crystal	symmetry	system	functional	remark	result
Si	Fd-3m	Au on Si's site at the 90° Shockley partial, Burgers vector 1/6⟨112⟩, line along ⟨110⟩, glide plane (111), core structure: glide set, with the single-period reconstruction, one defect per 15.4 Å of line	r2SCAN	this method missed its lab check; may be wrong, to judge by measurements	E_b to the dislocation (q = 0, E_b > 0 attractive) 1.48 eV
SiC (carborundum)	P6_3mc	interstitial oxygen at the basal 90° Shockley partial with an silicon core, 4H polytype, Burgers vector 1/3⟨1-100⟩, line along ⟨11-20⟩, glide plane (0001), core structure: glide set, with the single-period reconstruction, one defect per 12.3 Å of line	r2SCAN	this method missed its lab check in Si; the clean core has a lower form, which was corrected for	binding energy to the dislocation (positive = attractive) at a Fermi level 0.51 eV above the VBM 3.79 eV; binding energy to the dislocation (positive = attractive) at a Fermi level 2.07 eV above the VBM 3.65 eV
InP (indium(III) phosphide)	F-43m	Ti_In at the P core of the 30° Shockley partial dislocation, Burgers vector 1/6⟨112⟩, line along ⟨110⟩, glide plane (111), core structure: glide set, with its core atoms paired along the line, one defect per 16.7 Å of line	dielectric-dependent r2SCAN hybrid on r2SCAN geometries	the same calculation in r2SCAN missed its lab check in Si	E_b to the dislocation (q = 0, E_b > 0 attractive) 0.20 eV
GaAs (gallium(III) arsenide)	F-43m	interstitial O at the core of the 90° Shockley partial dislocation with As core atoms, Burgers vector 1/6⟨112⟩, line along ⟨110⟩, glide plane (111), core structure: glide set, with the double-period reconstruction, one defect per 16.0 Å of line	HSE06 on r2SCAN geometries	the same calculation in r2SCAN missed its lab check in Si	E_b to the dislocation (q = 0, E_b > 0 attractive) 1.05 eV; E_b to the dislocation (q = -2, E_b > 0 attractive) 2.07 eV